DFT results

Cs3Er2Sb3 (cesium erbium antimonide) in Cmcm, #63 by r2SCAN meta-GGA → energy of formation -0.84 eV/atom
Ba2Ti2Ta3O9 in P4/mmm by r2SCAN meta-GGA (remark: the magnetic order is undecided) → net moment 0.02 μB/atom